When B at a vacancy trap on the Nb sublattice of NbC (Fm3̄m, #225) (nearest neighbors of B: 3 C) is calculated with RPBE on rescaled r2SCAN geometries (remark: not checked against measurements), the binding energy of interstitial B to the vacancy (positive if they attract, without zero-point energy) is 3.13 eV and the binding energy of interstitial B to the vacancy (positive if they attract, with zero-point energy from r2SCAN) is 3.14 eV. We ran PBEsol on rescaled r2SCAN geometries on B trapped at a vacancy of Si in NbSi2 (P6222) (B next to 7 Si and 5 Nb) (remark: not checked against measurements) and found that its binding energy of interstitial B to the vacancy (positive if they attract, without zero-point energy) is 1.97 eV and its binding energy of interstitial B to the vacancy (positive if they attract, with zero-point energy from r2SCAN) is 2.03 eV.